Computed values

MgZrAg (001) (space group P4/nmm, no. 129) by r²SCAN (remark: on (001), nearest to Mg) => energy barrier for H$_2$O dissociation from the molecularly adsorbed state (r²SCAN) 0.44 eV, r2SCAN transition-state energy for H$_2$O dissociation -0.183 eV
Ca$_3$In$_2$O$_6$ (space group Pmc2$_1$, no. 26) by HSE => computed energy band gap 3.84 eV
La$_2$InO$_2$ (001) (space group I4/mmm, no. 139) by GGA-PBEsol => specific surface energy 0.75 J m⁻²
DyTiSi (space group P4/nmm, no. 129), no spin by r²SCAN => ρ 6.46 g cm⁻³, density of states at the Fermi energy 0.985 per eV per atom
Ta$_3$AlC (023) (space group Cmcm, no. 63) by r²SCAN => specific surface energy 2.87 J m⁻²
Ca$_3$Ir (010) (space group Pnma, no. 62) by r²SCAN => r2SCAN E$_{ads}$(N$_2$, molecular) -0.72 eV
Cd$_2$SiO$_4$ (space group R$\bar{3}$, no. 148) by r²SCAN => formation energy -2.01 eV atom⁻¹
LiTbS2 (space group R-3m) by rev-vdW-DF2 (remark: 4f moments left out) => total magnetic moment per atom 0.00 μB per atom
InSiS3 (space group R-3) by HSE => formation energy -0.67 eV atom⁻¹
Y3N2 (space group R-3m), (01-18) surface by r²SCAN+rVV10 => specific surface energy 1.26 J m⁻²
Sr8Hg8SeS15 (space group P1) by r²SCAN => formation energy -1.30 eV atom⁻¹
Fe$_3$Pd$_8$ (space group C2/m, no. 12) by r²SCAN => particle elongation (Gibbs–Wulff construction) 1, particle flatness (Wulff model) 1.02, Wulff-averaged surface energy 1.678 J m⁻², E$_{form}$ (5 nm NP) 0.041 eV atom⁻¹, ECS sphericity 0.93